{"compound": "Si(100)-(2×1), with one H on each dimer atom", "system": "etch step (*Ge)2(*SiH)SiF + HF(g) → (*Ge)2SiF2 + *SiH2 (HF breaking the Si-Si dimer bond; Ge in place of two of the site's Si neighbours), 1.18 nm² cell", "method": "ωB97M-V//r²SCAN+rVV10", "remark": "not checked against measurements", "adsorption energy before reaction (negative if bound) [eV]": -0.36, "reaction energy (from the separated reactants to the product) [eV]": -1.65}
{"compound": "hydroxylated α-cristobalite SiO2(101) with 4.9 single silanols per nm²", "system": "reaction O-MoCl4* + BH3 → O-MoHCl3* + BH2Cl (ligand swap with a co-reactant; following O-H* + MoCl5 → O-MoCl4* + HCl; the grafted Mo is bonded to one O of the surface), periodic surface cell, 1.63 nm²", "method": "rev-vdW-DF2//r²SCAN+rVV10", "remark": "not checked against measurements", "adsorption energy before reaction (negative if bound) [eV]": -0.94, "reaction energy (from the separated reactants to the separated products) [eV]": 0.00, "reaction energy (from the separated reactants to the adsorbed products, before desorption) [eV]": -0.66, "desorption energy of the gaseous product [eV]": 0.66}